* amorphous InGaZnO$_4$ bearing 6.9 OH groups per square nanometer, Si atom (bonded to 3 H and N; one of 2 alike) of intact adsorbed trisilylamine, coverage 0.86 per nm²: r2SCAN ΔSCF on r2SCAN+rVV10 geometries (remark: its lab check passed, but had no case like this; one small patch, and a learned potential made the glass; the surface is metastable, as it has a lower form; at best metastable, as a reacted form is lower) Si 2p3/2 core ionization energy (relative to the vacuum level of the surface with no adsorbate, calibrated using one experimental peak) 105.87 eV
* HfSi (space group Pnma), (101) surface, outer planes as cut: Si/Hf/Hf/Hf at depths of 0.0/0.1/1.1/1.5 Å, axes: 6.9 × 3.8 × 5.2 Å: r2SCAN+rVV10//rev-vdW-DF2 (remark: not checked against measurements) workfunction 4.29 eV
* ($\bar{1}$ $\bar{1}$ 2 1)/($\bar{1}$ 1 0 0) asymmetric grain boundary (37°) in hcp Ru: RPBE (remark: not checked against measurements) grain boundary energy 2.08 J m-2
* amorphous In-Ga-Zn-O (In:Ga:Zn = 2:1:3), O atom (bonded to 2 In and 2 Zn at 2.01 to 2.49 Å), defect-free, quenched sample 1: HSE06 on r2SCAN geometries (remark: such values missed their lab check; a learned potential made the glass) ¹⁷O C_Q -3.07 MHz
* amorphous HfO$_2$ surface bearing 6.7 OH groups per nm², full inhibitor layer of pinacolborane (bound by HBpin + H* → BC6H12O2* + H2), 1.19 nm² cell, 3.3 molecules per nm²: rev-vdW-DF2//r2SCAN+rVV10 (remark: r2SCAN+rVV10 missed its lab check on layers' densities and losses; one patch of a glass that a learned potential made; sensitive to the site; the full layer is bonded otherwise than a lone molecule) average energy change of the reaction per molecule -1.34 eV, energy change on re-adsorption of the most loosely bound inhibitor molecule -0.84 eV
* α-cristobalite SiO2(101) with 4.9 single silanols per nm², band of the Si-O stretch of O bonded to Hf and Si (mixed with the Hf-O stretch of O bonded to Hf and Si; one mode per cell) at the reacting site after the step O-H* + HfCl4 → O-HfCl3* + HCl, 1.6 nm² cell: rev-vdW-DF2 (remark: such values missed their lab check in r2SCAN+rVV10; the product may have lower forms) harmonic vibrational wavenumber ν̃ 998 cm^-1
* Si(100)-(2×1), with one Cl on each dimer atom, one impact of a neutral 15 eV Ar atom, incident along the normal, aimed at a point 0.1 Å from the highest Si atom, on a line that passes 0.75 Å from Cl 1.9 Å above the top and 0.10 Å from Si at the top, slab at 0 K, depths below the host's highest atom, negative above it: r2SCAN molecular dynamics (remark: one trajectory, not a mean) slab kinetic energy at 477.9 fs 3.66 eV
* tungsten (space group Im$\bar{3}$m), C hopping between interstitial positions, at the highest saddle for diffusion in three dimensions, C next to 4 W: r2SCAN (remark: rough, from a coarse k-mesh) relaxation volume ΔV$_{rel}$ 9.5 Å3
* a-Ga$_2$O$_3$ with interstitial O, at a site where it rests at charge 0 as a peroxide ion, with O bonded to Ga at 1.95 Å, Ga at 1.97 Å, and O bonded to Ga at 1.91 Å, Ga at 2.03 Å: HSE06 (relaxed in HSE06) (remark: a learned potential made the glass; not checked against measurements, and a related check on crystals missed; one site in one model) defect correlation energy U_eff -0.53 eV
* gas-phase dissociation ZrCp(OH)2⁺ → Zr(OH)2⁺ + Cp: ωB97M-V//ωB97X-D3(BJ) (remark: not checked against measurements) D(0 K) 4.80 eV
* TaCpN(CO) adsorbed on N-terminated ε-TaN(10-11): RPBE//rev-vdW-DF2 (remark: the same calculation in rev-vdW-DF2 missed its lab check) formation energy relative to Ta(s), CH$_4$(g), H$_2$O(g), NH$_3$(g) and H$_2$(g) 5.68 eV
* α-aluminum oxide, pair made of Zn replacing Al and the H interstitial, charge 0, atom: O with 3 Al at 1.82 to 1.88 Å and 1 Zn at 2.28 Å, 2.3 Å from the defect: r2SCAN O Bader charge q (ground state) -1.64 e, defect-induced change in the Bader charge on oxygen 0.04 e
* aqueous cleavage of the Si-O bond of SiH2(OSiH3)-OSiH3 (a cluster model of hydrogen silsesquioxane) by acid hydrolysis with H3O⁺, 3 further explicit waters, etchant at 1 mol/L, associative path: ωB97M-V/SMD//B3LYP-D4 (remark: this method missed its lab check; probably too high, as the hydronium must stay beside the bond) E$_{elec}$(RC) rel. to isolated reactants -25.5 kJ mol⁻¹, ΔE$_{elec}$ of TS1 (Si–O formation, H transfer) vs. separated reactants 11.1 kJ mol⁻¹, ΔE$_{elec}$ of the intermediate (adduct) vs. separated reactants 7.2 kJ mol⁻¹, E$_{elec}$(TS2, Si–O breaking and H transfer) − E$_{elec}$(separated reactants) 21.8 kJ mol⁻¹, electronic energy of the post-reactive complex measured from the reactants at infinite separation -10.9 kJ mol⁻¹
* monoclinic (P21/c) Hf$_{0.5}$Zr$_{0.5}$O$_2$ with Gd on 6.25% and Ga on 6.25% of cation sites and compensating vacancies on 3.12% of O sites, stress-free, one quasi-random Hf14Zr14Gd2Ga2O62 cell: r2SCAN+rVV10 mass per unit volume 7.786 g/cc, effective polar phonon frequency ω$_{eff}$ 322 cm^-1
* F on O's site in amorphous In-Ga-Zn oxide (In:Ga:Zn = 1:1:2), charge +1, as a fluoride ion, with F bonded to Zn at 1.98 Å, In at 2.20 Å: r2SCAN (remark: a learned potential made the glass) highest harmonic vibrational frequency of the defect atoms (host fixed) 350 cm^-1, AIM charge q(F) of that atom -0.79 e
* amorphous In-Zn oxide (In:Zn = 1:5), O atom (bonded to 4 Zn at 1.94 to 2.01 Å), defect-free, quenched sample 1: HSE06 on r2SCAN geometries (remark: such values missed their lab check; a learned potential made the glass) ¹⁷O C_Q -1.78 MHz
* an isolated pair of neutral Co and Pb atoms, lowest electronic state found: scalar-relativistic r2SCAN energy separation of the two lowest-lying electronic configurations found at an internuclear distance of 0.4 Å 0.37 eV, energy separation of the two lowest-lying electronic configurations found at an internuclear distance of 0.45 Å 0.72 eV, energy separation of the two lowest-lying electronic configurations found at an internuclear distance of 0.7 Å 0.60 eV, energy separation of the two lowest-lying electronic configurations found at an internuclear distance of 0.8 Å 0.87 eV, energy separation of the two lowest-lying electronic configurations found at an internuclear distance of 1 Å 0.53 eV, energy separation of the two lowest-lying electronic configurations found at an internuclear distance of 1.2 Å 0.33 eV
* gaseous Rh(EtCp), name: (ethylcyclopentadienyl)rhodium: binary-encounter-Bethe (BEB) theory on Hartree-Fock orbitals with an ωB97M-V threshold (remark: not checked against measurements; Hartree-Fock's electronic state may differ from DFT's) peak value of the total electron ionisation cross-section Q$_{ion}$ 22.6 Å², peak position of the electron-impact ionization cross section 74 eV
* hydrogen-terminated 4H-SiC(11$\bar{2}$0) surface, reaction SiCl2(g) + H* → SiHCl2* (insertion in a surface bond) at a surface Si atom, 1.07 nm² cell: r2SCAN+rVV10 ΔE$_{ZPE}$ of the intrinsic activation barrier (adsorbed state → TS) 0.00 eV, zero-point energy correction to the transition-state energy relative to the separated reactants 0.00 eV, ZPE correction to the adsorption energy of the unreacted adsorbed state 0.00 eV, zero-point energy correction to the reaction energy from the separated reactants to the product 0.05 eV
* the reaction CNH* → NH* + C* on Si-terminated tetragonal WSi2(112): harmonic transition-state theory on rev-vdW-DF2 (remark: this method missed its lab check on barriers; the surface itself rearranges; the barrier may be too low, as DFT didn't follow the whole path) log10 of the forward rate constant in s⁻¹ at 200 °C 3.8, log10 of the forward rate constant in s⁻¹ at 300 °C 5.5, log10 of the forward rate constant in s⁻¹ at 400 °C 6.7, log10 of the reverse rate constant in s⁻¹ at 300 °C, per site at unit coverages 2.3
* the gas-phase dissociation c-C4H7F⁺ → C4H7⁺ (SMILES [CH]1CCC1) + F, parent molecule: fluorocyclobutane: ωB97M-V//ωB97X-D3(BJ) (remark: not checked against measurements) D(0 K) 1.98 eV
* Zn in place of one Rh atom 4.3 Å below the Rh(111) surface: r2SCAN+rVV10 on rescaled rev-vdW-DF2 geometries (remark: the same calculation in rev-vdW-DF2 missed its lab check on pure metals; the slab may have a lower magnetic state) substitution energy of Zn for Rh relative to bulk Zn and bulk Rh -0.33 eV
* hydroxylated m-ZrO$_2$($\bar{1}$11) with 4.5 bridging OH/nm², reaction O-H* + HfCp(NMe2)3 → O-Hf(NMe2)3* + CpH (HfCp(NMe2)3 = (cyclopentadienyl)tris(dimethylamido)hafnium), 1.33 nm² cell: rev-vdW-DF2//r2SCAN+rVV10 (remark: r2SCAN+rVV10 missed its lab check on barriers; a lower, reacted state exists; includes a rearrangement of the surface; other bonds change too) activation barrier relative to the adsorbed state 0.55 eV
* a-In-Ga-O (cation ratio In:Ga = 1:5), O atom (bonded to 3 Ga at 1.88 to 1.89 Å), defect-free, quenched sample 1: r2SCAN (remark: such values missed their lab check; a learned potential made the glass) ¹⁷O C_Q 5.57 MHz, η$_Q$ 0.14
* beta-silicon nitride (space group P6$_3$/m), C interstitial, charge 0, spin 1, about Cs symmetry: HSE06 (remark: such values missed their lab check; not corrected for spin contamination; values under 150 MHz may be the supercell's) axial ZFS D$_{SS}$ from the spin-spin interaction alone 41901 MHz, magnitude of the zero-field splitting parameter E (spin-spin contribution only) 107 MHz
* freestanding (001)-oriented Hf$_{0.5}$Zr$_{0.5}$O$_2$ thin film 6 cation layers thick, cut from the ferroelectric orthorhombic Pca2_1 phase, polar axis c, Hf and Zr in alternate planes, with 3 H2O taken up on each face per 26 Å² cell, faces named by its polarization as cut: LDA on r2SCAN+rVV10 geometries (remark: not checked against measurements) parent-crystal ΔE vs. bulk monoclinic (P21/c) 43.9 meV per cation
* thermal ALD of Mo3Si on Si-terminated Mo3Si(110) from Mo(C6H6)2, then SiH3CH3, doses: 10 Pa for 2 s then 100 Pa for 10 s, with 5 s purges: a mean-field microkinetic model on RPBE//rev-vdW-DF2 (worse than guessing on published processes) (remark: this model missed its lab check; the model has no sink for the precursor's carbon, so any that stays limits growth; no growth of Mo3Si, with solid C favoured; that may be false, as this functional puts deposition too far uphill; not yet steady) net Mo growth per cycle at 100 °C 0.00 atoms/nm², net Si growth per cycle at 100 °C 0.072 atoms/nm², net Mo growth per cycle at 200 °C 0.00 atoms/nm², net Si growth per cycle at 200 °C 0.00 atoms/nm²
* a-In-Ga-O (cation ratio In:Ga = 1:2), O atom (bonded to 1 In and 2 Ga at 1.81 to 2.17 Å), defect-free, quenched sample 2: r2SCAN with semicore states (remark: such values missed their lab check; a learned potential made the glass) ¹⁷O C_Q 5.74 MHz
* gas-phase dissociative electron attachment e⁻ + ZrMeCl → ZrMe + Cl⁻: CCSD(T)//ωB97X-D3(BJ) (remark: not checked against measurements; a ground state's spin is unsure; spin-contaminated) 0 K thermochemical threshold energy 1.56 eV
* water attack on Si(OH)F$_2$-F with Si–F bond rupture in aqueous media, 3 further explicit waters, in pure water, associative path: PBE0-D3(BJ)/SMD//B3LYP-D4 (remark: this method missed its lab check) ΔG of the reactant complex vs. separated reactants (25 °C) 5.8 kJ mol⁻¹, free energy of the Si–O bond-forming transition state TS1 relative to the isolated reactants at 25 °C 25.0 kJ mol⁻¹, free-energy difference at 25 °C (first intermediate, an adduct, minus separated reactants) 5.4 kJ mol⁻¹, G(INT2, adduct) − G(separated reactants) at 25 °C 7.3 kJ mol⁻¹, G$_{rel}$ of the 3rd TS (Si-F bond-breaking step, T = 25 °C, zero at isolated reactants) 32.2 kJ mol⁻¹, ΔG of the product complex vs. separated reactants (25 °C) 4.2 kJ mol⁻¹
* near-interface V_O, monoclinic HfO$_2$(001) on amorphous SiO$_2$, 2.2 Å into the amorphous SiO2 from interface 1, total charge 0, reaction: Si-Si + H2O → Si-OH + H-Si: r2SCAN (remark: one path at one site in one model; a route with other bond changes is lower; an end point may not be fully relaxed; may include a change elsewhere in the stack; not checked against measurements) forward activation energy 1.52 eV, reverse activation energy 2.62 eV
* clean (110)-oriented RuAl surface, surface Al atom (bonded to 6 Ru and 3 Al, and to F of the adsorbate; level with the adsorbate-free surface's top heavy atom; one of 3 alike) beside reacted SF4 (split into FS (on Ru), F (on Al) and 2 × F (on Al and Ru)), coverage 1.00 per nm²: r2SCAN on r2SCAN+rVV10 geometries (remark: other products may be lower) ground-state q$_{Bader}$(Al) 2.12 e, q$_{Bader}$(Al) with the core hole (hole charge included) 1.04 e, range of initial-state Al 2p3/2 core-level shifts among like atoms (max − min) 0.33 eV